Within r2SCAN, an oxygen–strontium divacancy in tetragonal SrTiO<sub>3</sub> (charge 0, on the O site with 2 Ti at 1.96 Å and 4 Sr at 2.67 to 2.85 Å, atom: O with 2 Ti at 1.91 to 1.96 Å and 3 Sr at 2.74 to 2.81 Å, 2.8 Å from the defect) is found to have a net Bader charge on O in the ground state of -1.27 e and a change in O Bader charge relative to the perfect crystal of 0.04 e. Magnesium incorporated on the titanium sublattice adjacent to an oxygen vacancy in anatase TiO<sub>2</sub> (I4<sub>1</sub>/amd) (charge 0, atom: O with 2 Ti at 1.88 Å and 1 Mg at 2.01 Å, 2.0 Å from the defect) was studied in r2SCAN, where its net Bader charge on O in the ground state equals -1.20 e and its change in O Bader charge relative to the perfect crystal equals -0.04 e. Within r²SCAN on r²SCAN+rVV10 geometries, a surface O atom (bonded to H and 3 Al; 2.2 Å below the surface's top heavy atom; one of 7 alike) of hydroxylated α-Al2O3(0001), with 5.1 terminal OH and 5.1 bridging OH per nm² is found to have an O Bader charge (ground state) of -1.53 e and a Bader charge of O with the core hole (hole charge included) of -0.94 e. Within r²SCAN on r²SCAN+rVV10 geometries, a surface O atom (bonded to 2 Si; 2.2 Å below the surface's top heavy atom; one of 14 alike) of bare α-quartz SiO2(0001), closed by siloxane bridges is found to have an O Bader charge (ground state) of -1.62 e, a Bader charge of O with the core hole (hole charge included) of -0.91 e and an initial-state ΔBE(O 1s) range across like atoms (max − min) of 0.10 eV.